When O-site As (4-fold site) in A-type O₃Y₂ (doped with 11.1% arsenic) is calculated with DFT-PBEsol, the total spin magnetic moment of the cell is 1 μB and the max. atomic spin moment ms is 0.358 μB.
When Fe substituting for Pt in a sheet of PtS2 (8.33% Fe) is calculated with DFT-PBEsol, the total spin magnetic moment of the cell is 2 μB and the max. atomic spin moment ms is 1.758 μB.
When Cu-site Ni in CuNaS₃Ti (Pnma) (1/8 substitution) is calculated with DFT (r2SCAN), the total spin magnetic moment of the cell is 1 μB and the max. atomic spin moment ms is 0.738 μB.
We ran DFT-PBEsol on a neutral vacant Al site in AlIn₂N₃ (P6₃mc) (cell size N_atoms = 48) (remark: doubtful: the moment doesn't fit the electron count, so bands are partly filled on this k-mesh) and found that its total spin magnetic moment of the cell is 2.75 μB and its max. atomic spin moment ms is 0.507 μB.
When a neutral vacant Cl site in ClF₄K₅ (R-3m) (cell size N_atoms = 40) is calculated with DFT-PBEsol, the total spin magnetic moment of the cell is 0.925 μB and the max. atomic spin moment ms is 0.016 μB.
We ran DFT (r2SCAN) on Te-site I (site 5 of 5) in Be₃SeTe₅Zn₃ (P3m1) (1/15 substitution) (remark: doubtful) and found that its total spin magnetic moment of the cell is 0.491 μB and its max. atomic spin moment ms is 0.042 μB.
We ran DFT-PBEsol on Co-site Cu in natrochalcite-type Co₂H₃Mo₂NaO₁₀ (1/4 substitution) (remark: doubtful: the cell isn't fully relaxed) and found that its total spin magnetic moment of the cell is 8.162 μB and its max. atomic spin moment ms is 2.486 μB.
When a neutral vacant B site in B₂CoGaO₆ (R-3) (cell size N_atoms = 40) is calculated with DFT-PBEsol, the total spin magnetic moment of the cell is 3 μB and the max. atomic spin moment ms is 0.437 μB.
When Cr substituting for Cu in Cu3N (Pm-3m) (8.33% Cr) is calculated with HLE17, the total spin magnetic moment of the cell is 4.996 μB.
We ran DFT (r2SCAN) on Sr-site Na (site 2 of 2) in GaO₈RuSr₄ (Cmmm) (doped with 12.5% sodium) (remark: not the ground state) and found that its total spin magnetic moment of the cell is 5 μB and its max. atomic spin moment ms is 1.466 μB.
We ran TM on Ni-site Co in MgNi₂ (Fd-3m) (1/16 substitution) (remark: doubtful) and found that its total spin magnetic moment of the cell is 2.398 μB.
We ran DFT (LDA) on a neutral As antisite on the Ga site (site 3 of 7) in ordered Ga₀.₈₇₅Al₀.₁₂₅As (Cm) (cell size N_atoms = 48) and found that its total spin magnetic moment of the cell is 0.000 μB and its max. atomic spin moment ms is 0.000 μB.
We ran AK13 on Pb substituting for In (site 1 of 2) in ZnIn2MnO6 (R3) (1 in 8) and found that its total spin magnetic moment of the cell is 11 μB and its max. atomic spin moment ms is 2.988 μB.
When Mo-site In (site 1 of 2) in beta-MgMoO₄ (1/4 substitution) is calculated with DFT (r2SCAN), the total spin magnetic moment of the cell is 3 μB and the max. atomic spin moment ms is 0.580 μB.
When Ga-site Hg in GaNi₉V₂ (P4/mmm) (1/4 substitution) is calculated with DFT (r2SCAN) (remark: doubtful), the total spin magnetic moment of the cell is 2.482 μB.
We ran r2SCAN+D3(BJ)-ATM on a neutral vacant Na site (site 2 of 2) in Cl₆LiNa₂Tl (R3) (cell size N_atoms = 40) and found that its total spin magnetic moment of the cell is 1 μB and its max. atomic spin moment ms is 0.064 μB.
When Ge-site Li in scheelite GeHfO₄ (1/8 substitution) is calculated with PBEsol+SOC, the total spin magnetic moment of the cell is 2.999 μB, the max. atomic spin moment ms is 0.404 μB and the largest magnitude of the atomic orbital moment μL is 0.002 μB.
When F substituting for S (next to 2 Hf) in Sr2HfS4 (Pbam) (1 in 16) is calculated with DFT (r2SCAN) (remark: doubtful), the total spin magnetic moment of the cell is 0.333 μB and the max. atomic spin moment ms is 0.047 μB.
We ran DFT-PBEsol on Al substituting for Mn in Mg3MnO4 (Cmmm) (1 in 8) (remark: doubtful: the moment doesn't fit the electron count, so bands are partly filled on this k-mesh) and found that its total spin magnetic moment of the cell is 5.213 μB and its max. atomic spin moment ms is 4.151 μB.
We ran DFT-PBEsol on a neutral vacant Si site in Li₂O₆SiTe (R3) (cell size N_atoms = 70) (remark: doubtful: the cell isn't fully relaxed) and found that its total spin magnetic moment of the cell is 4 μB and its max. atomic spin moment ms is 0.518 μB.
When a neutral vacant Ni site in HNi₂ (P-3m1) (cell size N_atoms = 27) is calculated with DFT-PBEsol (remark: doubtful), the total spin magnetic moment of the cell is 2.559 μB.
When S-site Bi (site 3 of 3) in AlMnS₇Y₃ (P6₃) (1/14 substitution) is calculated with DFT-PBEsol (remark: not the ground state; doubtful: the moment doesn't fit the electron count, so bands are partly filled on this k-mesh), the total spin magnetic moment of the cell is 8.5 μB and the max. atomic spin moment ms is 3.744 μB.
We ran r2SCAN+D3(BJ)-ATM on La substituting for V in scheelite-type LuVO4 (I41/a) (12.5% La) and found that its total spin magnetic moment of the cell is 2 μB.
When Al-site Ge in AlFeLa₂O₆ (C2/m) (1/4 substitution) is calculated with DFT-PBEsol (remark: not the ground state), the total spin magnetic moment of the cell is 19 μB and the max. atomic spin moment ms is 3.768 μB.